Computed values

1. InGaAl2P4 (P-4m2), 1 + 1 superlattice: r2SCAN hole mass (harmonic mean over directions) 0.287 m_e
2. HfZrTi<sub>2</sub>Nb<sub>2</sub>N<sub>6</sub> (P3m1, trigonal), m/n superlattice, m = 2, n = 2: PBEsol formation energy -1.70 eV per atom
3. ScVSiGe (Pm, monoclinic), m/n superlattice, m = 1, n = 1: WC formation energy -0.57 eV per atom
4. TiNbCuRuAl4 (Pmm2), 1 + 1 superlattice: PBEsol volume 14.8 Å³ per atom
5. metallic rhodium: PBE density of states within about 0.4 eV of the Fermi level 1.355 states/eV per atom
6. Au<sub>2</sub>AlPbO<sub>4</sub> (P-3m1, trigonal), m/n superlattice, m = 1, n = 1: TPSS density of states within about 0.4 eV of the Fermi level 0.219 states/eV per atom
7. CrPI, free-standing 2D crystal: MACE-MPA-0 (machine-learned potential) (remark: doubtful: it includes the strain energy of another functional's geometry) formation energy 0.04 eV per atom
8. CoRuO<sub>3</sub> (R3c, rhombohedral): PET-OMat-S (machine-learned potential) (remark: not the ground state) elastic constant C44 59.02 GPa, highest zone-centre vibration of the computed cell 556.0 cm⁻¹